Crystal	Space group	System	Theory	⁶⁹Ga nuclear quadrupole coupling eQV_zz/h [MHz]	∫(ρ↑ − ρ↓) dV over the atom's Voronoi cell [electrons]
wurtzite GaN	P6_3mc, no. 186	Ga-site Fe neighboring Ga-site Be (FeGa–BeGa), charge -1, spin 5/2, about C1 symmetry, nucleus: Ga with 4 N at 1.93 to 1.97 Å, 3.12 Å from the atom with the most spin, mean of 2 alike	r2SCAN on HSE06 geometries	-7.94	0.013